{"formula": "CuAu-ordered InGaSb2", "xc": "DFT-PBEsol", "bulk elastic modulus [GPa]": 47}
{"formula": "tetragonal BiFeO3", "case": "+1.6% (001) biaxial strain", "xc": "mBJ", "calculated band gap Eg [eV]": 2.31}
{"formula": "InGaN2", "sg": "P3m1", "case": "-1.2% uniaxial strain along [0001]", "xc": "DFT-PBEsol", "lowest optical phonon frequency at Γ (imaginary shown as negative) [cm⁻¹]": 106.1}
{"formula": "potassium silver oxide (KAg3O2)", "sg": "No. 164", "xc": "MACE-MPA-0 (machine-learned potential)", "elastic stiffness coefficient c11 [GPa]": 37.32, "elastic stiffness coefficient c12 [GPa]": 23.88, "elastic stiffness coefficient c13 [GPa]": 10.01, "elastic stiffness coefficient c33 [GPa]": 14.99, "elastic stiffness coefficient c44 [GPa]": 5.71}